Calculated properties

- sodium disulfide in I4/mmm: vdW-DF3-opt1 (remark: doubtful) directionally averaged hole effective mass (harmonic mean) 1.034 m0